First-principles data

crystal & symmetry & case & method & remark & result \\
\hline
α-AlF3(01-12) with one added AlF3 unit & - & reaction Al(CH3)* + 2 F* → AlF2(CH3)(g) at the added Al atom (originally bonded to 5 F), 1.92 nm² cell & ωB97M-V//r2SCAN+rVV10 & not checked against measurements & E_des(etch product) 3.24 eV \\
amorphous Ga-Zn-O with Ga:Zn = 1:2 & - & Zn atom (bonded to 4 O; 2.33 Å from the defect) at interstitial H (charge +1; as a hydroxyl; nearest metals Zn at 2.3 Å, Ga at 2.4 Å, Ga at 2.8 Å, Zn at 3.0 Å and Zn at 3.1 Å) & r2SCAN & not checked against measurements; a learned potential made the glass; includes a lasting rearrangement of the glass; without the cell's charged background, about 0.2 eV higher per unit of positive charge; with the core hole its sign may differ & initial-state Zn 1s binding energy relative to the average for zinc in the defect-free film 0.40 eV; Zn 1s binding energy shift without final-state effects, relative to the same atom in the absence of the defect 0.37 eV \\
α-quartz SiO2 & P3221 & N on O's site next to Zr on Si's site, charge +1, C1 symmetry & RPBE at r2SCAN's lattice & the structure may be metastable in r2SCAN & nitrogen–oxygen bond distance in the defect center 1.480 Å \\
LuNi2Ge2 & I4/mmm & (111) top surface, current along [1-10], single crystal with fully diffuse surfaces & r2SCAN + a Boltzmann size-effect model & not checked against measurements; its bulk resistivity comes from a calculation that missed its lab check & 295 K resistivity of a square nanowire, 5 nm × 5 nm cross-section 55.4 μΩ cm; 295 K resistivity of a square nanowire, 10 nm × 10 nm cross-section 43.2 μΩ cm; 295 K resistivity of a square nanowire, 20 nm × 20 nm cross-section 36.7 μΩ cm \\
Hf-site Al in free-standing 1T-HfS2 single layer & - & - & HSE06 & such sites, shapes and spins missed their lab check & spin magnetic moment per supercell, charge state 0 1 Bohr magnetons; shortest Al–S interatomic distance at charge 0 2.36 Å; QB(Al) at q = 0 2.36 e; spin magnetic moment per supercell, charge state -1 0.0 Bohr magnetons; shortest Al–S interatomic distance at charge -1 2.46 Å; QB(Al) at q = -1 2.36 e \\
reaction of H3O⁺(aq) with the SiO2 model cluster Si(OH)2F-OSiH3 that hydrolyzes the Si–O bond & - & 2 additional explicit H₂O, etchant at 1 mol L⁻¹, associative reaction path & LC-ωPBE-D3(BJ)/SMD//B3LYP-D4 & this method missed its lab check; probably too high, as the hydronium must stay beside the bond & G(reactant complex) − G(separated reactants) at 25 °C 22.8 kJ mol⁻¹; ΔG‡(TS1) vs. separated reactants (Si–O formation + H transfer, 25 °C) 81.8 kJ mol⁻¹; ΔG for forming the first intermediate, an adduct, from the separate reactants at 25 °C 74.9 kJ mol⁻¹; Gibbs free energy change from the separated reactants to the second intermediate, an adduct, at 25 °C 76.5 kJ mol⁻¹; TS3 free energy vs. free reactants (Si-O bond rupture, 25 °C) 79.9 kJ mol⁻¹; ΔG of the product complex vs. separated reactants (25 °C) 49.9 kJ mol⁻¹ \\
Ge-alloyed polar Pca2₁ Hf0.5Zr0.5O2 with Ge on 9.38% of cation sites & - & 0 GPa, one Zr15Hf14Ge3O64 quasirandom supercell, spatially uniform +P to −P switching, tetragonal pathway & LDA & the same calculation in r2SCAN+rVV10 missed its lab check; real films switch at far lower fields & theoretical intrinsic coercivity from the steepest slope of the polarization-reversal path, forward 12.2 MV/cm; intrinsic Ec from the steepest slope of the path (backward) 10.9 MV/cm \\
the aqueous conversion of [Cu(C6H4NO2)(H2O)] (distorted T-shaped, singlet, ligand bound by 1 carboxyl O and 1 ring N) to [Cu(C6H4NO2)(H2O)3] (tetrahedral, singlet, ligand bound by 1 ring N) & - & balanced by liquid water; ligand, in any protonation state: picolinate & ωB97M-V/SMD//B3LYP-D4 with no outer waters & not checked against measurements; a structure keeps a stray imaginary mode & standard Gibbs energy change at 25 °C 32.7 kJ mol⁻¹ \\
HfBr4 bound to hydroxylated monoclinic HfO2(-111), areal OH densities: terminal 2.3/nm², bridging 2.3/nm² & - & undissociated, 0.76 molecules/nm² & r2SCAN+rVV10 & not checked against measurements; at best metastable, as a reacted form is lower in r2SCAN+rVV10; a bond of the surface opens & Ead (negative values indicate attraction to the surface) -3.01 eV \\
H-elimination step cyclo[CH2CH2CHCHCH2CHCHCH]* → cyclo[CCH2CH2CHCHCHCH2CH]* + H* on an IrAl(110) slab with Al/Ir termination & - & - & RPBE//rev-vdW-DF2 & not checked against measurements & surface reaction energy ΔE, each adsorbate in its own cell -0.17 eV \\
amorphous phase of In-Ga-Zn-O with 4:2:3 cation stoichiometry & - & O atom (bonded to 1 In, 1 Ga and 1 Zn; 2.51 Å from the defect) at an O vacancy (charge +2; the missing O was bonded to 2 In, 1 Ga and 1 Zn; nearest metals Zn at 1.8 Å, Ga at 2.5 Å, In at 2.6 Å, In at 2.7 Å and Zn at 3.5 Å) & LAK on r2SCAN geometries & such values missed their lab check; a learned potential made the glass; the structure isn't a minimum in HSE06 & ¹⁷O quadrupole coupling constant (C_Q) 4.14 MHz \\
surface-bound NH on the mixed Co/Si-terminated (110) plane of CoSi2 & - & in-plane cell area 1.21 nm² & rev-vdW-DF2 & - & work function at a coverage of 0.8 per nm² 4.84 eV; mean atoms-in-molecules (Bader) net charge per adsorbate at 0.8 per square nanometre -1.46 e; work function at a coverage of 2.5 per nm² 4.36 eV; mean atoms-in-molecules (Bader) net charge per adsorbate at 2.5 per square nanometre -1.46 e; work function at a coverage of 4.9 per nm² 3.53 eV; mean atoms-in-molecules (Bader) net charge per adsorbate at 4.9 per square nanometre -1.48 e \\
adsorbed O atom on suspended monolayer SnS with the puckered, black-phosphorus-like structure & - & - & HSE06 & such sites, shapes and spins missed their lab check & spin magnetic moment per supercell, charge state +2 0.0 Bohr magnetons; shortest O–Sn interatomic distance at charge +2 1.92 Å; vertical height of O above the outermost atomic layer of the monolayer, charge state +2 1.23 Å; QB(O) at q = +2 -1.25 e; spin magnetic moment per supercell, charge state +1 1 Bohr magnetons; shortest O–Sn interatomic distance at charge +1 1.92 Å \\
bond scission in adsorbed AlH(N(CH3)3) giving the adsorbates Al(N(CH3)3) and H on CoAl(110) with mixed Al/Co termination & - & - & rev-vdW-DF2 & - & TS Al···H distance (bond cleavage) 2.26 Å; ν_imag of the transition state (magnitude, slab frozen) 407 cm-1; Bader charge on the adsorbate in the transition state (net) 0.95 e; ZPE correction to Ea,fwd -0.05 eV \\
trisilylamine adsorbed on Si0.5Ge0.5(100)-(2×1), with one Cl on each dimer atom & - & undissociated, 0.82 molecules/nm² & r2SCAN+rVV10 & one random arrangement of the alloy; at best metastable, as a reacted form is lower in r2SCAN+rVV10 & E_def(surface) 0.06 eV; deformation energy of the adsorbate 0.03 eV; E_int between the deformed adsorbate and surface -0.43 eV; Ec^nl contribution to E_ads -0.31 eV \\
C & Fd-3m & Ru on C's site, in its lowest form at each charge & r2SCAN & one charge would lose its carrier to a band & acceptor level (0/1−) above Ev 4.39 eV; linear pressure coefficient of ε(0/-1) − E_VBM 4 meV/GPa; pressure coefficient of EC − ε(0/-1) 1 meV/GPa \\
diamond cubic Si & Fd-3m & interstitial Cu, charge +1, no free-carrier scattering, 1e20 defects/cm³ & r2SCAN + T-matrix and Boltzmann transport & this method missed its lab check on dopants that give free carriers; rough, as an atom is too loosely held to be harmonic & κph at T = 200 K 115 W/m·K; κph at T = 400 K 64.9 W/m·K; κph at T = 600 K 45.7 W/m·K \\
La2Zn5Pb & Cmcm & r²SCAN geometry, a < c < b setting & r2SCAN & - & ballistic conductance per unit area across the (111) plane 0.350 ×10¹⁵ S/m² \\
gas-phase reaction GeMe3(NMe2) → GeMe3 + NMe2 & - & - & PBE0-D3(BJ) & - & d(Ge-N) to the leaving ligand in the reactant 1.853 Å; total Wiberg-Mayer bond index to the leaving ligand 0.83; relaxed force constant (1/compliance constant) of the scissile bond 302 N/m; Bader charge of the leaving ligand in the reactant -0.57 e; electronic dissociation energy with fragments kept at their geometries in the reactant 316 kJ mol⁻¹ \\
gas-phase reaction GeEtCl3 → GeEtCl2 + Cl & - & - & a collision-limit estimate on r2SCAN-D4//PBE0-D3(BJ) & not checked against measurements & log10 of the upper limit to the high-pressure-limit rate constant (s⁻¹) at 200 °C -25.1; log10 of the upper limit to the high-pressure-limit rate constant (s⁻¹) at 300 °C -17.7; log10 of the upper limit to the high-pressure-limit rate constant (s⁻¹) at 400 °C -12.5 \\
gaseous Rh(CNMe)⁻ & - & singlet, anion of: (methyl isocyanide)rhodium & r2SCAN-D4//ωB97X-D3(BJ) & - & ΔE_elec(triplet − singlet) 0.65 eV \\
the reaction Sc(C2H5)Cp2* → ScCp2* + C2H5* on Al/Sc-terminated Al3Sc(111) & - & - & harmonic transition-state theory on RPBE//rev-vdW-DF2 & the saddle has no imaginary mode on a rigid slab & log10(k1/s⁻¹), forward step, T = 200 °C 12.6; log10(k1/s⁻¹), forward step, T = 300 °C 12.6; log10(k1/s⁻¹), forward step, T = 400 °C 12.6; log10 of the reverse rate constant in s⁻¹ at 300 °C, per site at unit coverages 8.2 \\
the gas-phase dissociative ionization e⁻ + Mg(OH)2 → Mg(OH)⁺ + OH + 2 e⁻ & - & - & B2GP-PLYP-D3(BJ)//ωB97X-D3(BJ) & not checked against measurements & 0 K thermochemical threshold energy 12.09 eV \\
(001)-oriented SrVO3/P4mm-BaTiO3/SrVO3 heterostructure with SrO-terminated electrodes under short-circuit boundary conditions & - & tFE = 17 cation layers, TiO2-terminated, cubic perovskite SrVO3 strained to the FE lattice, sharp interfaces, single domain & PBEsol on r2SCAN+rVV10 geometries & the same calculation in r2SCAN+rVV10 missed its lab check; sensitive to spin; carriers spilled into the film in r2SCAN+rVV10, so barriers and fields reflect a pinned band edge, not the interface; includes any change in the interface's bonding & n-type SBH difference between polarization states (away from minus toward the electrode) 0.54 eV \\
the gas-phase ion-pair formation e⁻ + dmbd → CH3C(CH2)C(CH2)2⁺ + H⁻ + e⁻ & - & parent molecule: 2,3-dimethyl-1,3-butadiene & CCSD(T)//ωB97X-D3(BJ) & not checked against measurements & 0 K thermochemical threshold energy 10.91 eV \\
m-ZrO2 & - & interstitial Ga (Ga_i) diffusion, path: the lowest for long-range travel along one line, charge +1 & HSE06 & not checked against measurements & migration barrier Em 2.68 eV \\
bare (110) face of tungsten & - & reaction [C4H10O3P]H* + HfCp(NMe2)3 → [C4H10O3P]Hf(C5H5)(NMe2)2* + HNMe2 (HfCp(NMe2)3 = (cyclopentadienyl)tris(dimethylamido)hafnium) at a full inhibitor layer of butylphosphonic acid (bound by BuPO3H2 → PC4H10O3* + ½ H2; 5.4 per nm²), 10 Pa gas pressure, 1.48 nm² cell & transition-state theory on r2SCAN+rVV10 & not checked against measurements; from a constrained structure, not a true saddle; with estimated vibrations & Arrhenius activation energy of the reaction from the adsorbed state at 250 °C 5.99 eV; log10 of the pre-exponential factor for the reaction from the adsorbed state in s⁻¹ at 250 °C 8.2; log k (base 10, k in s⁻¹) for the surface reaction from the adsorbed state at 250 °C -49.5; log10 of the reaction probability at 250 °C -63.1 \\
gaseous VBr2 & - & - & PBE0-D3(BJ) & - & relative energy of the broken-symmetry doublet (quartet = 0) 79.9 kJ mol⁻¹ \\
the aqueous cleavage of the Ge-Si bond of Ge(OH)3-SiH3 (a cluster model of SiGe) by HF & - & 3 further explicit waters, etchant at 1 mol/L, associative path & PBE0-D3(BJ)/SMD//B3LYP-D4 & this method missed its lab check; ωB97M-V's barriers for Ge and SiGe are far above those from measured etch rates & free energy of activation ΔG_act (25 °C, max. rise from reactants or any prior minimum) 163.5 kJ mol⁻¹; log10 of the per-bond transition state theory rate in s⁻¹ at 25 °C in 1 M etchant -15.8 \\
amorphous InGaZnO4 cooled from the melt at 270 K/ps & - & O atom (bonded to 1 In, 1 Ga and 2 Zn; 3.86 Å from the defect) at interstitial H (charge -1; as H on metal; nearest metals Zn at 1.6 Å, In at 1.8 Å, Ga at 2.5 Å, Zn at 3.0 Å and In at 3.2 Å) & r2SCAN & not checked against measurements; a learned potential made the glass; usually not the lowest form at this charge; without the cell's charged background, about 0.2 eV higher per unit of positive charge; with the core hole its sign may differ & initial-state O 1s binding energy relative to the average for oxygen in the defect-free film 0.25 eV; O 1s binding energy shift without final-state effects, relative to the same atom in the absence of the defect -0.01 eV \\
amorphous phase of In-Ga-Zn-O with 4:1:1 cation stoichiometry & - & H atom (neighbours Ga at 1.78 Å (which has 4 O), In at 1.84 Å (5 O); nearest O at 2.47 and 2.48 Å) at an O vacancy holding one H (charge -1; as H on metal; the missing O was bonded to 1 In and 2 Ga; nearest metals Zn at 1.7 Å, In at 1.8 Å, In at 2.3 Å, In at 2.4 Å and Ga at 3.5 Å) & HSE06 on r2SCAN geometries & such values missed their lab check, which had only other elements; a learned potential made the glass; metals trap two of the electrons, and in HSE06 such forms are almost never as stable as charge +1 & ²H quadrupole coupling constant C_Q 0.073 MHz; ηQ 0.16 \\
amorphous In-Ga-O with In:Ga = 1:5 & - & Ga atom (neighbours O at 1.82, 1.83, 1.88 and 2.01 Å; nearest metal In at 2.85 Å; 3.61 Å from the defect) at an O vacancy holding one H (charge 0; as H on metal; the missing O was bonded to 3 Ga; nearest metals Ga at 1.7 Å, Ga at 1.9 Å, Ga at 2.2 Å, In at 3.1 Å and Ga at 3.4 Å) & LAK on r2SCAN geometries & a learned potential made the glass; this form is never the stable one in HSE06 & s-projected atomic spin population (PAW sphere) 0.007 electrons; atomic p spin population (PAW sphere) 0.004 electrons; d-orbital spin population in the atom's PAW sphere 0.005 electrons \\